{"compound": "tetragonal ordered Ge0.25Si0.75", "space_group": "P-4m2, #115", "system": "pressurized to 6 GPa", "method": "Tersoff (force field)", "V/N [Å³/atom]": 19.5}
{"compound": "zinc-blende InBi", "experimental value": "InBi (P4/nmm): thermal conductivity = 0.011 W/(cm K)", "method": "DFT-PBEsol", "remark": "doubtful: two programs disagree under PBEsol", "lattice thermal conductivity (κxx + κyy + κzz)/3 at 300 K [W/m-K]": 6.395, "average κL at 300 K (isotopically pure) [W/m-K]": 6.398}
{"compound": "tetragonal NaLiAl2Te4", "space_group": "I-4, #82", "method": "DFT-r2SCAN", "remark": "without LO-TO splitting", "highest-frequency Γ mode without LO–TO splitting [cm^-1]": 324}
{"compound": "L12 MnZn3", "space_group": "Pm-3m, #221", "method": "DFT-r2SCAN", "remark": "not the ground state", "net magnetization [μB per atom]": 0.81}
{"compound": "trigonal Cu2GaAlO4", "space_group": "P-3m1, #164", "method": "r2SCAN+D4", "calculated minimum direct band gap [eV]": 2.608}
{"compound": "monoclinic Zr4CO", "space_group": "P2/m, #10", "method": "HSEsol", "lowest zone-center optical phonon frequency (negative if imaginary) [cm^-1]": 123.3}
{"compound": "monoclinic ordered Mo0.25W0.75", "space_group": "P2/m, #10", "method": "DFT-r2SCAN", "average DOS within approximately ±0.2 eV of the Fermi level [states/eV per atom]": 0.427, "⟨vF⟩ [10⁵ m/s]": 7.942, "intraband plasma frequency ωp (isotropic average) [eV]": 7.593, "direction-averaged resistivity scaling figure of merit (ρ0λ) [10⁻¹⁶ Ω m²]": 8.160}
{"compound": "GeSi4C5", "space_group": "I-4", "method": "PET-OMAD-S+D3(BJ) (machine-learned potential)", "formation energy per atom [eV/atom]": -0.18}
{"compound": "NaLiCl2", "space_group": "Amm2", "method": "r2SCAN+D3(BJ)-ATM", "mean high-frequency relative permittivity": 2.281, "polarization-averaged long-wavelength refractive index": 1.510}
{"compound": "trigonal SrHfP2O8", "space_group": "P-3, #147", "method": "SevenNet-l3i5 (machine-learned potential)", "bulk modulus K [GPa]": 70}
{"compound": "In2SSe2", "space_group": "Imm2", "method": "PBEsol+D3", "calculated minimum direct band gap [eV]": 0.585}
{"compound": "tetragonal MgZn3Zr4Rh4", "space_group": "I4mm, #107", "method": "DFT-r2SCAN", "lowest zone-center optical phonon frequency (negative if imaginary) [cm^-1]": 61.02}
{"compound": "Ag2Au2TeSe", "space_group": "Cmm2", "method": "rVV10", "elastic Debye temperature θD [K]": 128.0}
{"compound": "TiFe2Co2Au", "space_group": "Imm2", "method": "MACE-MPA-0 (machine-learned potential)", "aggregate shear-wave velocity VS [km s⁻¹]": 2.713, "elastic Debye temperature θD [K]": 384.2}
{"compound": "tetragonal Fr2WOCl5", "space_group": "I4mm, #107", "method": "DFT-r2SCAN", "V/N [Å³/atom]": 31.4}
{"compound": "orthorhombic Y3GaSe2", "space_group": "Immm, #71", "system": "biaxial ε∥ = +2%, (001) plane", "method": "DFT-HSE06", "calculated bandgap [eV]": 0.00}
{"compound": "chalcopyrite ZnSnN2", "space_group": "I-42d, #122", "method": "PBEsol+SOC", "V/N [Å³/atom]": 13.4}
{"compound": "tetragonal CsRbTe", "space_group": "P4/nmm, #129", "system": "biaxial ε∥ = -3%, (001) plane", "method": "DFT-HSE06", "calculated bandgap [eV]": 2.65}
{"compound": "triclinic Li2InAlS2Se2", "space_group": "P1, #1", "method": "HISS", "calculated minimum direct band gap [eV]": 4.080, "hole effective mass (harmonic mean over directions) [m_e]": 0.688, "Hill-averaged shear modulus GH [GPa]": 20.30, "VRH Young's modulus [GPa]": 52.58, "isotropic Poisson ratio (VRH)": 0.295, "speed of sound (longitudinal, polycrystalline) [km s⁻¹]": 4.491}
{"compound": "rhombohedral Lu2SnSe", "space_group": "R-3m, #166", "method": "DFT-r2SCAN", "bulk modulus K [GPa]": 63}
{"compound": "orthorhombic Hf2SnGeO8", "space_group": "Cmmm, #65", "method": "DFT-PBEsol", "electron band mass [m_e]": 0.34}
{"compound": "rhombohedral Pb4MgS4Se", "space_group": "R-3m, #166", "method": "DFT-PBEsol", "lowest zone-center optical phonon frequency (negative if imaginary) [cm^-1]": 34.95}
{"compound": "tetragonal YCuAu2", "space_group": "I4/mmm, #139", "method": "DFT-PBEsol", "remark": "without LO-TO splitting", "highest-frequency Γ mode without LO–TO splitting [cm^-1]": 180}
{"compound": "KNa2BiBr6", "space_group": "R3", "system": "+1.6% biaxial strain in the (0001) plane, other dimensions held", "method": "DFT-PBEsol", "E_strain [meV atom⁻¹]": 1.813, "average in-plane normal stress (+ tensile, − compressive) [GPa]": 0.525}